Q: What does r2SCAN give for Zr₆AuBi (Pm-3)?
A: The absorption cross section per unit volume of a small sphere in water from 400 to 700 nm is 18 μm²/μm³ and the absorption cross section per unit volume of a small sphere in water from 700 to 1350 nm is 2.9 μm²/μm³.

Task: estimate the r2SCAN result for ZrRuAs (P-62m).
Answer: absorption cross section per unit volume of a small sphere in water from 400 to 700 nm 11 μm²/μm³ and absorption cross section per unit volume of a small sphere in water from 700 to 1350 nm 4.1 μm²/μm³

Q: What does r2SCAN give for Y₅MgRu₄ (P4/mmm)?
A: The absorption cross section per unit volume of a small sphere in water from 400 to 700 nm is 20 μm²/μm³ and the absorption cross section per unit volume of a small sphere in water from 700 to 1350 nm is 7.4 μm²/μm³.

Task: estimate the r2SCAN result for Y₂PdCu₃ (Pmm2).
Answer: absorption cross section per unit volume of a small sphere in water from 400 to 700 nm 24 μm²/μm³ and absorption cross section per unit volume of a small sphere in water from 700 to 1350 nm 4.1 μm²/μm³

Q: What does r2SCAN give for SrAuAl₃ (I4mm)?
A: The absorption cross section per unit volume of a small sphere in water from 400 to 700 nm is 16 μm²/μm³ and the absorption cross section per unit volume of a small sphere in water from 700 to 1350 nm is 6.0 μm²/μm³.

Q: What does r²SCAN+U give for Sr₃Fe₂ScO₉ (P-3m1)?
A: The absorption cross section per unit volume of a small sphere in water from 400 to 700 nm is 13 μm²/μm³ and the absorption cross section per unit volume of a small sphere in water from 700 to 1350 nm is 12 μm²/μm³.

Task: estimate the r2SCAN result for Zr6PdAs2 (P-62m).
Answer: absorption cross section per unit volume of a small sphere in water from 400 to 700 nm 15 μm²/μm³ and absorption cross section per unit volume of a small sphere in water from 700 to 1350 nm 4.0 μm²/μm³

Task: estimate the r2SCAN result for HfTa₂Ga₄ (I4/mmm).
Answer: absorption cross section per unit volume of a small sphere in water from 400 to 700 nm 12 μm²/μm³ and absorption cross section per unit volume of a small sphere in water from 700 to 1350 nm 4.5 μm²/μm³